Computed values

1. diamond (C), Sn$_{C}$-Al$_{C}$ pair, charge 0, spin 1/2, about Cs symmetry, nucleus: C with 2 C at 1.45 Å, 1 Al at 1.76 Å and 1 Sn at 2.13 Å, with the most spin: HSE06 isotropic ¹³C hyperfine coupling constant 131 MHz, b(¹³C) (where A∥ = a + 2b) 45.4 MHz, site spin magnetisation (Voronoi-cell integration) 0.388 electrons, site-projected net spin of s character (PAW sphere) 0.026 electrons, atomic p spin population ρ$_p$ (PAW sphere) 0.250 electrons